First-principles data

compound  case  theory  remark  result
heavily zinc-doped 3C-SiC (F-43m, doping concentration 3.0×10²¹ cm⁻³, 6.25% Si-site substitution)  periodic array of neutral dopants, at the undoped r2SCAN lattice, no spin-orbit coupling  TASK on r2SCAN geometries  not checked against measurements; its carriers are neither clearly free nor bound; the valence band edge is ill-defined  shift on doping of the lowest level into which the valence band edge splits (minority spin) -0.501 eV; spectral weight of the lowest level into which the valence band edge splits (minority spin) 38 %; shift on doping of the second-lowest level into which the valence band edge splits (minority spin) 0.593 eV; spectral weight of the second-lowest level into which the valence band edge splits (minority spin) 55 %
R3m-structured InGaZnO4 with 4.9×10²⁰ Ta atoms per cubic centimeter in place of 4% of its Ga atoms  crystal with Ga and Zn in separate layers, periodic array of neutral dopants, at the undoped r2SCAN lattice, no spin-orbit coupling  LAK on r2SCAN geometries  not checked against measurements  shift on doping of the lowest level into which the valence band edge splits -0.435 eV; spectral weight of the lowest level into which the valence band edge splits 8 %; shift on doping of the second-lowest level into which the valence band edge splits -0.002 eV; spectral weight of the second-lowest level into which the valence band edge splits 89 %